DFT results

## Ni0.625Zn0.375WO4 (P2/c), chemically disordered alloy
r2SCAN+U results
enthalpy of mixing: 0.6 meV atom⁻¹
interaction parameter of mixing Ω_mix: 0.014 eV per shared site
mass density: 7.91 g cm⁻³
relative volume of mixing ΔV_mix/V_Vegard: 0.0 %

## MgCd3Te4 (I-42m), neutral Mg vacancy, Mg-rich
r2SCAN+rVV10 results
energy of formation: 3.99 eV

## Ga2Ho(10-10) (P6/mmm), Ga-terminated, with Ho beneath
r2SCAN results
specific surface energy: 1.64 J m⁻²

## HgZnS2 (Cm), F on S's site, site 2a at 0.67 0 0.52
HSE06 results
remark: further charges may be stable
transition level (-1/+1) above E_v: 1.49 eV
transition level (-1/+1) below E_c: 0.03 eV

## BiSrO2Br (Cmcm), nitrogen-for-oxygen substitution (N_O)
HSE06 results
triple donor level (+2/+3) above E_v: 0.26 eV
triple donor level (+2/+3) below E_c: 4.00 eV
acceptor level (-1/0) above E_v: 1.49 eV
acceptor level (-1/0) below E_c: 2.76 eV

## Al8NbHf3(0001) (R3m), terminated by 3 Al, with Hf, Al, Hf, 3 Al and Nb beneath
r2SCAN results
E_vac − E_F: 4.12 eV

## WTi(010) (P2_1/m), WTi-terminated, with WTi beneath
r2SCAN results
outward relaxation of surface Ti atoms relative to the slab center: -0.03 Å
outward relaxation of surface W atoms relative to the slab center: -0.15 Å

## Al2O3 (R-3c), vacancy-mediated gallium diffusion on the aluminum sublattice, corundum, -3 charge state
HSE06 results
energy barrier for three-dimensional migration: 2.35 eV
energy of the highest-lying transition state in which the impurity atom moves: 2.07 eV